Computed values

[a learned potential, on a structure that the potential relaxed and DFT didn't] Co2FeHf (No. 225): equilibrium volume V_0 from ML force field relaxation only (no DFT relaxation) = 13.59 A^3/atom, MLFF formation energy E_form of the MLFF-optimised structure without DFT re-optimisation = -0.188 eV/atom, energy relative to competing phases from a machine-learning potential, on a geometry optimized with the potential but not with DFT = 93 meV per atom
[r2SCAN meta-GGA] IrZrSi (No. 62): average volume per atom = 16.0 A^3/atom
[r2SCAN meta-GGA] Ni5Sc6 (No. 71): modulus of elasticity in shear = 40 GPa, Young's modulus E = 106 GPa
[r2SCAN meta-GGA] Ta2GaAl (P4mm), (001) surface: surface energy γ = 1.06 J m⁻²
[r2SCAN meta-GGA] garnet-type Ga3Lu2La3O12: modulus of elasticity in shear = 68 GPa, Young's modulus E = 177 GPa
[r2SCAN+rVV10] Nb3BaTe3 (No. 176): magnetic moment = 0.00 μB per atom
[HSE06 hybrid DFT] GaMgGeN3 (No. 156): calculated smallest direct band-gap energy E_g,dir = 2.82 eV, calculated E_gap with SO coupling = 2.82 eV
[HSE06 hybrid DFT] BSe (No. 166): calculated band gap = 3.37 eV